First-principles data

compound & symmetry & case & functional & result \\
\hline
MgPdAuZn & - & (110) film, about 13 Å thick & r2SCAN & density of states within about 0.2 eV of the Fermi level 0.381 states/eV per atom \\
BaMg$_{2}$AgSi & I4mm & (100) surface, 9.1 Å thin film & LDA & density of states within about 0.2 eV of the Fermi level 0.489 states/eV per atom \\
Ta$_{5}$WRu$_{4}$ & P4/mmm & (101) surface, 9.4 Å thin film & mBEEF & density of states within about 0.2 eV of the Fermi level 0.720 states/eV per atom \\
CrIr$_{2}$Rh & Ama2 & (100) surface, 8.5 Å thin film & r2SCAN & density of states within about 0.2 eV of the Fermi level 1.026 states/eV per atom; spin polarisation near the Fermi level 25.54 %; largest spin moment on one atom 3.142 μB \\